DFT results

vapor-phase conversion of CuI into CuH(CH3)I via CH4 oxidative addition / ωB97X-D3(BJ) (remark: a species has a lower, rearranged form; a species is a high-lying triplet, not what would really form) / Hirshfeld partial charge on Cu in the reaction product 0.37 e